DFT results

When the (110) surface plane of ordered CoIn$_{0.2}$Al$_{0.8}$ [P4/mmm] (film 4.0 angstroms in thickness) is calculated with r2SCAN meta-GGA (remark: doubtful), the γ$_{surf}$ is 1.90 J/m^2.